Simulation summary

WC predicts that the (110) surface of TiFe2Rh (F-43m) (8.3 Å film) (remark: doubtful) has a mean density of states in a window of roughly ±0.2 eV centred on EF of 0.752 states/eV per atom, a spin polarization P close to the Fermi level of -38.05 % and a highest spin moment of any atom of 2.851 μ_B.
HISS predicts that the (1 1 0) orthorhombic YAlC surface (Cmcm, no. 63) (16.2 Å slab) has a mean density of states in a window of roughly ±0.2 eV centred on EF of 0.279 states/eV per atom.
HSE gives the (1 0 0) tetragonal SrCo2Ga2 surface (P4/nmm, no. 129) (4.2 Å slab) a mean density of states in a window of roughly ±0.2 eV centred on EF of 0.195 states/eV per atom, a spin polarization P close to the Fermi level of 27.89 % and a highest spin moment of any atom of 1.965 μ_B.
r²SCAN gives the (110) surface of ZrPt5Zn4 (P4/mmm) (6.1 Å film) (remark: doubtful) a mean density of states in a window of roughly ±0.2 eV centred on EF of 0.314 states/eV per atom.
r2SCAN+rVV10 predicts that the (11-20) surface of MoRhCo2 (P3m1) (8.0 Å film) has a mean density of states in a window of roughly ±0.2 eV centred on EF of 0.945 states/eV per atom, a spin polarization P close to the Fermi level of -22.31 % and a highest spin moment of any atom of 2.168 μ_B.
LDA gives a (001) surface slab of IrRh2 (roughly 11 angstroms thick) a mean density of states in a window of roughly ±0.2 eV centred on EF of 1.289 states/eV per atom.
GGA-PBEsol predicts that a (11-20) surface slab of PdSe2 (thickness ~8 Å, Sn replacing the outermost Pd atoms) has a mean density of states in a window of roughly ±0.2 eV centred on EF of 0.209 states/eV per atom.
optB88-vdW gives hexagonal TaWGe (P-62m, no. 189) a mean density of states in a window of roughly ±0.2 eV centred on EF of 0.345 states/eV per atom.
vdW-DF3-opt1 gives the (001) surface of Y2Pt6Si (C2/m) (11.7 Å film) a mean density of states in a window of roughly ±0.2 eV centred on EF of 0.410 states/eV per atom.
r2SCAN+rVV10 gives the (11-20) rhombohedral Be6NiZn surface (R-3m, no. 166) (9.2 Å slab) a mean density of states in a window of roughly ±0.2 eV centred on EF of 0.266 states/eV per atom.
MS1 predicts that a (10-10) surface slab of TiCu2 (thickness ~7 Å, Ir replacing the outermost Cu atoms) has a mean density of states in a window of roughly ±0.2 eV centred on EF of 0.819 states/eV per atom.
HISS predicts that the (0 1 0) monoclinic AgSnMnTe3 surface (P2_1/m, no. 11) (8.1 Å slab) has a mean density of states in a window of roughly ±0.2 eV centred on EF of 0.194 states/eV per atom, a spin polarization P close to the Fermi level of 98.81 % and a highest spin moment of any atom of 4.392 μ_B.
HSE12 gives a (100) surface slab of ScHfSn (~8 Å thick ({110} of the parent tetragonal lattice), outermost Sc replaced by Ti) a mean density of states in a window of roughly ±0.2 eV centred on EF of 0.296 states/eV per atom, a spin polarization P close to the Fermi level of 44.67 % and a highest spin moment of any atom of 1.492 μ_B.
rVV10 predicts that a sheet of CoPt3Se8 (R-3m) (2 layers) has a mean density of states in a window of roughly ±0.2 eV centred on EF of 0.568 states/eV per atom.
GGA-PBEsol gives the (110) surface of TiV2 (I4/mmm) (6.4 Å film) a mean density of states in a window of roughly ±0.2 eV centred on EF of 1.784 states/eV per atom.
BLYP predicts that the (0 1 0) orthorhombic Pd8AuIn2 surface (Immm, no. 71) (10.6 Å slab) has a mean density of states in a window of roughly ±0.2 eV centred on EF of 0.686 states/eV per atom.
HSE predicts that the (1 1 1) cubic WO2 surface (Fm-3m, no. 225) (14.1 Å slab) has a mean density of states in a window of roughly ±0.2 eV centred on EF of 0.983 states/eV per atom.
GGA-PBEsol predicts that the (1 0 0) tetragonal Pd2Al surface (I4/mmm, no. 139) (13.2 Å slab) (remark: doubtful) has a mean density of states in a window of roughly ±0.2 eV centred on EF of 0.398 states/eV per atom.
r²SCAN predicts that La5Ag4Al (P4/mmm) has a mean density of states in a window of roughly ±0.2 eV centred on EF of 0.834 states/eV per atom.
r²SCAN gives the (1 1 0) orthorhombic NbW4Mo surface (Amm2, no. 38) (7.8 Å slab) a mean density of states in a window of roughly ±0.2 eV centred on EF of 0.755 states/eV per atom.
GGA-PBEsol gives the (0 1 0) orthorhombic Ta2NbW3 surface (Cmmm, no. 65) (20.4 Å slab) a mean density of states in a window of roughly ±0.2 eV centred on EF of 0.750 states/eV per atom.
PBEsol+D4 predicts that the (1 1 0) cubic AmP surface (Fm-3m, no. 225) (11.9 Å slab) has a mean density of states in a window of roughly ±0.2 eV centred on EF of 1.389 states/eV per atom, a spin polarization P close to the Fermi level of 98.12 % and a highest spin moment of any atom of 5.931 μ_B.
HSE gives the (110) surface of MnP-type ZrTe (Pnma) (6.7 Å film) (remark: doubtful: the cells may differ in a second way, such as a distortion that only some of them made, so their differences needn't come from the stated change) a mean density of states in a window of roughly ±0.2 eV centred on EF of 0.469 states/eV per atom.
GGA-PBEsol gives the (1 0 1) tetragonal Sc5MnCu4 surface (P4/mmm, no. 123) (12.5 Å slab) a mean density of states in a window of roughly ±0.2 eV centred on EF of 0.913 states/eV per atom, a spin polarization P close to the Fermi level of -11.25 % and a highest spin moment of any atom of 2.487 μ_B.
vdW-DF-cx predicts that the (1 0 0) tetragonal TiIrAl2 surface (I-4m2, no. 119) (7.8 Å slab) has a mean density of states in a window of roughly ±0.2 eV centred on EF of 0.511 states/eV per atom.
GGA-PBEsol predicts that the (1 1 0) tetragonal Ti2MoAu surface (P4/mmm, no. 123) (4.5 Å slab) has a mean density of states in a window of roughly ±0.2 eV centred on EF of 0.903 states/eV per atom.
r2SCAN+D3(BJ) predicts that the (0 0 1) monoclinic Mg6Pt5Ag surface (P2/m, no. 10) (13.7 Å slab) has a mean density of states in a window of roughly ±0.2 eV centred on EF of 0.263 states/eV per atom.
optB88-vdW gives hexagonal Au5Cu (P-62m, no. 189) a mean density of states in a window of roughly ±0.2 eV centred on EF of 0.309 states/eV per atom.
HISS gives Ba3Pd2Cu2 (C2/m) a mean density of states in a window of roughly ±0.2 eV centred on EF of 0.341 states/eV per atom.
GGA-PBEsol gives the (0001) rhombohedral Ca2Pd6Si surface (R-3m, no. 166) (15.1 Å slab) a mean density of states in a window of roughly ±0.2 eV centred on EF of 0.338 states/eV per atom.
GGA-PBEsol gives a (110) surface slab of Co3Pt2Al (thickness ≈ 8 Å, indexed as {110} in the underlying tetragonal cell) a mean density of states in a window of roughly ±0.2 eV centred on EF of 1.343 states/eV per atom, a spin polarization P close to the Fermi level of -56.87 % and a highest spin moment of any atom of 2.037 μ_B.
r²SCAN gives the (10-11) rhombohedral Ta6Zn7 surface (R-3m, no. 166) (4.3 Å slab) a mean density of states in a window of roughly ±0.2 eV centred on EF of 0.780 states/eV per atom.